Calculations on the reaction PH2(tBu) → PH(tBu)* + H* (PH2(tBu) = (tert-butyl)phosphine) on Si0.5Ge0.5(100)-(2×1), with one Cl on each dimer atom (1.22 nm² cell, gas at 10 Pa) with transition-state theory on HSE06-D3(BJ)//r2SCAN+rVV10 (remark: r2SCAN+rVV10 missed its lab check on sticking probabilities; a lower, reacted state exists; one random arrangement of the alloy; with estimated vibrations) yield a log10 of the first-order rate constant for reaction of the adsorbed species, in s⁻¹, at 250 °C of 2.6.
Calculations on the reaction Hf(NMe2)4 → C8H23HfN4* + H* (by C-H scission; Hf(NMe2)4 = tetrakis(dimethylamido)hafnium) at a full inhibitor layer of imidazole (bound by imidazole → C3H3N2* + ½ H2; 6.1 per nm²), less one molecule per cell, on W (110), bare (1.48 nm² supercell, gas pressure 10 Pa) with transition-state theory on optB88-vdW//r2SCAN+rVV10 (remark: not checked against measurements; the inhibitors move aside, over an unknown barrier; with estimated vibrations) yield a log10 of the first-order rate constant for reaction of the adsorbed species, in s⁻¹, at 250 °C of -10.2.
With transition-state theory on optB88-vdW//r2SCAN+rVV10, we obtain for the reaction MoF6 → MoF5* + F* at a full inhibitor layer of butanal (bound by butanal → C4H7O* + ½ H2; 5.9 per nm²), less one molecule per cell, on bare Mo(110) (1.54 nm² cell, gas at 10 Pa) (remark: not checked against measurements; from a constrained structure, not a true saddle; other bonds change too; the adsorbed precursor is ionized, so this holds only at about one per cell; the inhibitors move aside, over an unknown barrier; the top may be a constrained point on the way into the layer; with estimated vibrations) a log10 of the first-order rate constant for reaction of the adsorbed species, in s⁻¹, at 400 °C of 8.8.
With transition-state theory on optB88-vdW//r2SCAN+rVV10, we obtain for the reaction O-[C5H10F3Si]* + MoO2Cl2 → O-MoOCl2(O[C5H10F3Si])* at a full inhibitor layer of (dimethylamino)dimethyl(3,3,3-trifluoropropyl)silane (bound by SiMe2(C2H4CF3)(NMe2) + H* → SiC5H10F3* + C2H7N; 2.1 per nm²) on amorphous SiO2 surface with an OH density of 4.1 nm⁻² (1.45 nm² supercell, gas pressure 10 Pa) (remark: not checked against measurements; an unconfirmed saddle; one patch of a glass that a learned potential made; the slab has a lower form; with estimated vibrations) a log10 of the first-order rate constant for reaction of the adsorbed species, in s⁻¹, at 400 °C of -2.5.
Calculations on the reaction Mo(NtBu)2(NMe2)2 → Mo(NtBu)2(NMe2)* + NMe2* (Mo(NtBu)2(NMe2)2 = bis(tert-butylimido)bis(dimethylamido)molybdenum) on Co (0001), bare (1.47 nm² supercell, gas pressure 10 Pa) with transition-state theory on rev-vdW-DF2//r2SCAN+rVV10 (remark: this method missed its lab check on sticking probabilities; from a constrained structure, not a true saddle; with estimated vibrations) yield a log10 of the first-order rate constant for reaction of the adsorbed species, in s⁻¹, at 250 °C of 11.3.
Calculations on the reaction [C11H26NSi]* + Hf(NMe2)4 → NMe2* + [C11H26NSi]Hf(NMe2)3* (Hf(NMe2)4 = tetrakis(dimethylamido)hafnium) at a full inhibitor layer of (dimethylamino)dimethyl(octyl)silane (bound by SiMe2(nOct)(NMe2) → SiC12H28N* + ½ H2; 1.9 per nm²), less one molecule per cell, on Ru (0001), bare (1.57 nm² supercell, gas pressure 10 Pa) with transition-state theory on rev-vdW-DF2//r2SCAN+rVV10 (remark: not checked against measurements; from a constrained structure, not a true saddle; the reference layer relaxed to a lower form; with estimated vibrations) yield a log10 of the first-order rate constant for reaction of the adsorbed species, in s⁻¹, at 250 °C of -16.2.
With transition-state theory on optB88-vdW//r2SCAN+rVV10, we obtain for the reaction Si-H* + Ru(dmbd)(CO)3 → Si-Ru(CO)3(dmbd·H)* (Ru(dmbd)(CO)3 = tricarbonyl(2,3-dimethylbutadiene)ruthenium) on Si-H/NH-terminated β-Si3N4(0001) (6.0 and 6.0 nm⁻², respectively) (1.50 nm² supercell, gas pressure 10 Pa) (remark: r2SCAN+rVV10 missed its lab check on sticking probabilities; with estimated vibrations) a log10 of the first-order rate constant for reaction of the adsorbed species, in s⁻¹, at 250 °C of -5.8.
With transition-state theory on rev-vdW-DF2//r2SCAN+rVV10, we obtain for the reaction MoO2Cl2 → MoOCl2* + O* at a full inhibitor layer of butanethiol (bound by BuSH → C4H9S* + ½ H2; 6.5 per nm²), less one molecule per cell, on bare NiAl(110) (0.92 nm² cell, gas at 10 Pa) (remark: not checked against measurements; from a constrained structure, not a true saddle; the adsorbed precursor is ionized, so this holds only at about one per cell; the inhibitors move aside, over an unknown barrier; the rate leaves out the wait in a deeper state, so may be far too fast; the reference layer relaxed to a lower form; the top may be a constrained point on the way into the layer; with estimated vibrations) a log10 of the first-order rate constant for reaction of the adsorbed species, in s⁻¹, at 400 °C of 4.7.